Calculated properties

Compound & Space group & Case & Method & Result \\
\hline
hexagonal La₃NiPd₂Sn₃ & P-62m, no. 189 & - & r²SCAN & plasma frequency along the a axis 1.6 eV; ħω_p,c 2.6 eV \\
orthorhombic SiSe & Cmc2₁, no. 36 & p-type transport & HSE06 with spin–orbit coupling & S (300 K, doping 1e+18 cm⁻³) 514 uV/K; S (300 K, doping 1e+19 cm⁻³) 317 uV/K; S (300 K, doping 1e+20 cm⁻³) 133 uV/K; S (300 K, doping 1e+21 cm⁻³) 28 uV/K \\